Calculated properties

formula & system & functional & remark & E$_{seg}$ at the most stable site, relative to a bulk IrAl interstitial site (negative = bound) [eV] \\
\hline
interstitial F at the Σ3 (111)[1$\bar{1}$0] symmetric tilt grain boundary in IrAl with the CsCl structure & one segregated atom for every 0.62 nm² of boundary & DFT-r2SCAN & not checked against measurements & -3.79 \\